DFT results

Calculations on Sn hopping between interstitial positions in ZrN (space group Fm-3m, #225) with r2SCAN (remark: not checked against measurements) yield a migration barrier in all three dimensions of 3.00 eV, a solution energy at the highest saddle point, relative to bulk Sn of 15.28 eV, an energy of the true interstitial relative to the lowest-energy configuration, in which it occupies a host site of 2.60 eV and a migration barrier for purely interstitial diffusion, without occupying a host lattice site of 0.41 eV.
With r2SCAN, we obtain for Al hopping between interstitial positions in MoN (space group Pnma, #62) (setting with b shortest and a longest) (remark: not checked against measurements; the perfect host can distort, which makes this less sure) a migration energy along [010] of 2.44 eV, a migration barrier in all three dimensions of 2.79 eV and a solution energy at the highest saddle point, relative to bulk Al of 8.68 eV.
With RPBE, we obtain for the Ti atom adsorbed on the Al-terminated (101) surface of D0_22 Al3Ti (ideal surface with the energetically preferred termination) (remark: the same calculation in r2SCAN missed its lab check on pure metals' adatoms; its lowest form is Ti on Al's site plus Al adatom; uses lower magnetic states in which it wasn't relaxed) a migration barrier along [010] of 1.08 eV, a total activation energy of diffusion (E_form + E_mig) in the [010] direction, stoichiometric crystal at 300 °C of 2.39 eV, a migration energy barrier Em along [010] with respect to the path's lowest metastable configuration of 0.75 eV and a transition-state energy relative to the unreconstructed defect for migration along [010] of 0.64 eV.
With HSE06, we obtain for Ag migration by the interstitial mechanism in wurtzite ZnO (space group P63mc) (path: the lowest for long-range travel within one plane, charge +1) (remark: not checked against measurements) a migration energy of 0.40 eV.
Calculations on the Al adatom on Al/Cu-terminated D513 Cu2Al3(11-20) (unreconstructed surface) with r2SCAN (remark: this method missed its lab check on pure metals' adatoms; this ideal face wouldn't be stable in equilibrium) yield a migration barrier along [001] of 0.62 eV and a hopping barrier across [001] of 1.31 eV.
With DD-PBE0, we obtain for diffusion of the pair of substitutional Cr and a vacancy on Al sites in bulk corundum Al2O3 (charge -3) (remark: not checked against measurements; no finite-size charge correction) an Em of 3.02 eV.
Calculations on F migration by the interstitial mechanism in β-Ga2O3 (space group C2/m) (path: the lowest for long-range travel along one line, charge -1) with HSE06 (remark: not checked against measurements) yield a migration energy of 0.53 eV, a migration volume (positive if pressure raises the barrier) of -2.1 Å³, a biaxial strain sensitivity of the activation energy for migration, (001) plane, tension positive of 30 meV/% and a strain derivative of the migration barrier for uniaxial stress along [100] (tensile strain positive) of 66 meV/%.
With PBEsol on r²SCAN geometries, we obtain for Si hopping between interstitial positions in Nb2N (space group P-31m, #162) (remark: not checked against measurements; a lower, disordered structure isn't counted) an Em in the (001) plane of 2.17 eV, a migration barrier in all three dimensions of 2.95 eV, a solution energy at the highest saddle point, relative to bulk Si of 5.43 eV, an energy of the true interstitial relative to the lowest-energy configuration, in which it occupies a host site of 0.40 eV and a migration barrier for purely interstitial diffusion, without occupying a host lattice site of 1.76 eV.
With r2SCAN, we obtain for interstitial Pd in Pd2Al3 (space group P-3m1) (remark: this method missed its lab check on diffusion in compounds; a lower path may exist) an activation energy for migration along [001] of 4.66 eV and an Ea of diffusion along [001], formation energy included, stoichiometric material at 300 °C of 5.26 eV.
Calculations on diffusion of the Si vacancy along the coincidence interface of C54 TiSi2(001) with Ti-terminated TiN(111) (lattice-matched with 7:19 surface cells at a relative rotation of 4.2°, TiN lattice strained -3.1% and -3.6%, lattice parameters ordered a < b < c) with RPBE (remark: the same calculation in r2SCAN missed its lab check; an idealized interface; the host has moments that may be an artifact; not relaxed in its magnetic state; the interface was relaxed in a higher electronic state) yield a migration barrier along [110] of 1.02 eV, an Em (in-plane, ⊥ [110]) of 1.02 eV, a lowest-direction migration energy relative to bulk of 0.62 eV and a migration barrier in the easiest direction minus the bulk's, plus the segregation energy of -0.98 eV.
With r2SCAN, we obtain for the Pt atom adsorbed on Si-terminated Pt2Si(110) (I4/mmm phase) (ideal surface with the energetically preferred termination) (remark: this method missed its lab check on pure metals' adatoms) a migration barrier along [-110] of 0.03 eV, a total activation energy of diffusion (E_form + E_mig) in the [-110] direction, stoichiometric crystal at 300 °C of 0.76 eV, a hopping barrier across [-110] of 0.34 eV, a diffusion activation energy normal to [-110], including the defect formation energy, for the stoichiometric crystal at 300 °C of 1.07 eV and a ΔE_mig (⊥ [-110], relative to lowest metastable state on path) of 0.11 eV.
Calculations on Si diffusion via vacancies in Ti (space group P63/mmc, #194) (substitutional on the Ti site, paired with V_Ti) with RPBE on r²SCAN geometries (remark: not checked against measurements) yield an Em in the (001) plane of 1.04 eV, an upper limit on the migration energy for diffusion in all three dimensions of 1.33 eV, a highest saddle-point energy for solute jumps, relative to the most stable solute–vacancy pair of 1.04 eV and an Eb(solute–vacancy), with Eb > 0 for attraction of 0.06 eV.
Calculations on Al_ad on Al-terminated RhAl(210) (CsCl type) (ideal surface with the energetically preferred termination) with r2SCAN (remark: this method missed its lab check on pure metals' adatoms; uses lower magnetic states in which it wasn't relaxed) yield a migration barrier along [001] of 0.23 eV, a total activation energy of diffusion (E_form + E_mig) in the [001] direction, stoichiometric crystal at 300 °C of 1.61 eV, a hopping barrier across [001] of 1.15 eV and a diffusion activation energy normal to [001], including the defect formation energy, for the stoichiometric crystal at 300 °C of 2.54 eV.
Calculations on a vacant Ni site (VNi) in NiSi2 (space group Fm-3m, #225) with r2SCAN (remark: this method missed its lab check on diffusion in compounds) yield a migration energy of 2.25 eV.
With RPBE, we obtain for the Pd vacancy on Pd/Si-terminated Fe2P-type Pd2Si(10-10) (ideal cut, lowest-energy termination) (remark: the same calculation in r2SCAN missed its lab check on pure metals' adatoms; the crystal distorts easily, so it may depend on the cell) a migration barrier along [001] of 0.51 eV and a total activation energy of diffusion (E_form + E_mig) in the [001] direction, stoichiometric crystal at 300 °C of 0.81 eV.
Calculations on B hopping between interstitial positions in bcc Mo (path: the lowest for long-range travel) with RPBE yield a migration energy of 1.21 eV.
Calculations on Al on Cu's site paired with one Cu vacancy in Cu3Al (space group Pmmn) (with the a axis shorter than b) with r2SCAN (remark: this method missed its lab check on diffusion in compounds; a lower path may exist) yield an activation energy for migration along [001] of 0.94 eV, an Ea of diffusion along [001], formation energy included, stoichiometric material at 300 °C of 2.25 eV and a migration barrier along the c axis relative to the lowest metastable state on the path of 0.86 eV.
Calculations on diffusion of the Si self-interstitial along the (113) twin boundary in C54 TiSi2 (taking a as the shortest and c as the longest cell axis) with PBEsol (remark: not checked against measurements; may depend on the cell's width) yield a migration barrier along [1-10] of 0.44 eV, an Em (in-plane, ⊥ [1-10]) of 0.44 eV, a lowest-direction migration energy relative to bulk of 0.35 eV and a migration barrier in the easiest direction minus the bulk's, plus the segregation energy of -1.52 eV.
Calculations on La hopping between interstitial positions in 4H-SiC (space group P63mc, #186) (path: the lowest for long-range travel within one plane, charge +3) with r2SCAN (remark: not checked against measurements) yield a migration energy of 2.80 eV, a migration volume (positive if pressure raises the barrier) of -2.0 Å³, a biaxial strain sensitivity of the activation energy for migration, (001) plane, tension positive of 25 meV/%, a minimum strain derivative of the migration barrier over orientations, uniaxial stress along [100] (tensile strain positive) of -90 meV/% and a highest change in migration barrier per unit tensile strain over all orientations, uniaxial stress along [100] of 211 meV/%.
With HSE06, we obtain for Ar hopping between interstitial positions in monoclinic ZrO2 (space group P21/c, #14) (path: the lowest for long-range travel within one plane, charge 0) (remark: not checked against measurements) a migration energy of 2.38 eV, a migration volume (positive if pressure raises the barrier) of 10.0 Å³, a biaxial strain sensitivity of the activation energy for migration, (001) plane, tension positive of -201 meV/% and a strain derivative of the migration barrier for uniaxial stress along [100] (tensile strain positive) of -76 meV/%.
With r2SCAN, we obtain for Ti diffusion via vacancies in HfN (space group Fm-3m, #225) (substitutional on the Hf site, paired with V_Hf) (remark: not checked against measurements; activation energies built on it missed their lab check) a migration barrier in all three dimensions of 4.15 eV and a highest saddle-point energy for solute jumps, relative to the most stable solute–vacancy pair of 3.61 eV.
Calculations on W hopping between interstitial positions in Ti5Si3 (space group P63/mcm, #193) with RPBE on r²SCAN geometries (remark: not checked against measurements) yield a migration energy along [001] of 0.99 eV, a migration barrier in all three dimensions of 2.80 eV, a solution energy at the highest saddle point, relative to bulk W of 3.83 eV, an energy of the true interstitial relative to the lowest-energy configuration, in which it occupies a host site of 0.42 eV and a migration barrier for purely interstitial diffusion, without occupying a host lattice site of 0.57 eV.
Calculations on diffusion of the Co self-interstitial in bulk CoSi2 with PBEsol (remark: the same calculation in r2SCAN missed its lab check) yield an Em of 2.58 eV.
Calculations on H hopping between interstitial positions in o-HfO2 (space group Pca21, #29) (path: the lowest for long-range travel along one line, charge +1) with DD-r²SCAN (remark: not checked against measurements) yield a migration energy of 0.87 eV.
With HSE06 on r²SCAN geometries, we obtain for Ti diffusion via vacancies in Mo2N (space group I41/amd, #141) (substitutional on the Mo site, paired with V_Mo) (remark: not checked against measurements; the host's order may not be its lowest; the perfect host can distort, which makes this less sure; a lower path may be missing; a hybrid on so coarse a k-mesh is unreliable in a metal; activation energies built on it missed their lab check) an Em in the (001) plane of 2.79 eV.
With PBEsol, we obtain for a single Al vacancy on Al3Ta(001) (D0_22 phase, Al termination) (ideal surface with the energetically preferred termination) (remark: the same calculation in r2SCAN missed its lab check on pure metals' adatoms; this ideal face wouldn't be stable in equilibrium) a migration energy of 0.44 eV.
Calculations on Pt vacancy in Pt2Al3 (space group P-3m1) with RPBE (remark: the same calculation in r2SCAN missed its lab check on diffusion in compounds; a lower path may exist) yield an activation energy for migration along [001] of 2.74 eV and an Ea of diffusion along [001], formation energy included, stoichiometric material at 300 °C of 4.14 eV.
Calculations on vacancy-assisted diffusion of substitutional Si on Ir sites in face-centered cubic Ir (path: the lowest for long-range travel) with RPBE yield a migration energy of 1.58 eV.
With RPBE, we obtain for the Al vacancy on the Al-terminated C15-Al2Lu(111) surface (ideal surface with the energetically preferred termination) (remark: the same calculation in r2SCAN missed its lab check on pure metals' adatoms) a migration energy of 0.67 eV and a ΔEf + ΔEm for diffusive transport, stoichiometric crystal at 300 °C of 1.58 eV.
With HSE06, we obtain for Pd migration by the interstitial mechanism in α-quartz SiO2 (space group P3221) (path: the lowest for long-range travel along one line, charge +1) (remark: not checked against measurements) a migration energy of 0.30 eV.
With PBEsol, we obtain for Al self-interstitial diffusion along a grain boundary in CsCl-type NiAl (Σ3 symmetric tilt, plane (112), axis [1-10]) (remark: not checked against measurements) a migration barrier along [1-10] of 1.00 eV.
With r2SCAN, we obtain for diffusion of the pair of substitutional Si and a vacancy on Ti sites along the Σ5 (210)[001] symmetric tilt grain boundary in rock-salt TiN (remark: not checked against measurements; not relaxed in its magnetic state) a migration barrier along [001] of 3.00 eV, a lowest-direction migration energy relative to bulk of -0.70 eV and a migration barrier in the easiest direction minus the bulk's, plus the segregation energy of -1.94 eV.